We ran PBE on In4SbAs3 in P-43m, cubic and found that its lattice constant a is 6.285 Å, its density is 5.389 g/cm³ and its mean distance to the nearest neighbour is 2.708 Å.
When B2NAs in P-4m2, tetragonal ((110)-plane biaxial strain: -1%) is calculated with r²SCAN, the lattice constant a is 2.984 Å, the lattice constant c is 4.236 Å, the density is 4.867 g/cm³, the mean distance to the nearest neighbour is 1.775 Å, the shortest distance from As to its first shell of neighbours is 1.967 Å and the longest distance from As to its first shell of neighbours is 1.967 Å.
We ran r²SCAN on HfTi2VSi4 in Pmm2, orthorhombic (at p = 2 GPa) and found that its lattice constant a is 3.560 Å, its lattice constant b is 7.378 Å, its lattice constant c is 4.551 Å, its density is 6.077 g/cm³, its mean distance to the nearest neighbour is 2.551 Å and its shortest distance from Ti to its first shell of neighbours is 2.503 Å.
When Pb2ZnS2Te in I4mm, tetragonal (at p = 1.5 GPa) is calculated with PBE, the lattice constant a is 4.030 Å, the lattice constant c is 20.72 Å, the density is 6.628 g/cm³, the mean distance to the nearest neighbour is 2.716 Å, the shortest distance from S to its first shell of neighbours is 2.289 Å and the longest distance from S to its first shell of neighbours is 2.983 Å.
When Sn2Si3C2Ge3 in R3m, rhombohedral ((0001)-plane biaxial strain: -1.2%) is calculated with PBEsol, the lattice constant a is 3.696 Å, the lattice constant c is 47.40 Å, the density is 5.008 g/cm³, the mean distance to the nearest neighbour is 2.190 Å, the shortest distance from Sn to its first shell of neighbours is 2.168 Å and the longest distance from Sn to its first shell of neighbours is 2.251 Å.
When a 2D form of bismuth oxide iodide (BiOI) is calculated with LDA, the lattice constant a is 3.942 Å, the mean distance to the nearest neighbour is 2.653 Å, the height between the outermost atoms is 6.054 Å, the shortest distance from I to its first shell of neighbours is 3.320 Å and the longest distance from I to its first shell of neighbours is 4.250 Å.
When Pb2Hg3SeTe4 in Imm2 is calculated with PBEsol, the lattice constant a is 4.585 Å, the lattice constant b is 27.37 Å, the lattice constant c is 5.560 Å, the density is 7.644 g/cm³, the mean distance to the nearest neighbour is 2.811 Å and the shortest distance from Te to its first shell of neighbours is 2.785 Å.
When a sheet of VReSe2S2 (+1% uniaxial strain in its plane, at right angles to a shortest lattice vector) is calculated with PBE, the lattice constant a is 3.192 Å, the lattice constant b is 5.605 Å, the mean distance to the nearest neighbour is 2.404 Å, the height between the outermost atoms is 3.366 Å, the shortest distance from S to its first shell of neighbours is 2.350 Å and the longest distance from S to its first shell of neighbours is 2.382 Å.
When Ni3Sn2Sb2 in C2/m (+1% biaxial strain in the (100) plane) is calculated with PBEsol, the lattice constant a is 12.02 Å, the lattice constant b is 4.059 Å, the lattice constant c is 5.363 Å, the density is 8.687 g/cm³, the mean distance to the nearest neighbour is 2.589 Å and the shortest distance from Sb to its first shell of neighbours is 2.620 Å.
When GeSi2O6 in C2, monoclinic ((001)-plane biaxial strain: -3%) is calculated with PBEsol, the lattice constant a is 8.400 Å, the lattice constant b is 4.775 Å, the lattice constant c is 5.565 Å, the density is 3.344 g/cm³, the mean distance to the nearest neighbour is 1.638 Å and the shortest distance from Si to its first shell of neighbours is 1.621 Å.
When Na2CrI6O18 in P-1, triclinic is calculated with PBE+U, the lattice constant a is 7.417 Å, the lattice constant b is 7.469 Å and the lattice constant c is 7.561 Å.
When HfTi2 in C2/m, monoclinic (under uniaxial strain of +1.2% in the [001] direction) is calculated with PBE, the lattice constant a is 10.90 Å, the lattice constant b is 3.050 Å, the lattice constant c is 7.154 Å, the density is 7.892 g/cm³, the mean distance to the nearest neighbour is 2.922 Å and the shortest distance from Hf to its first shell of neighbours is 2.948 Å.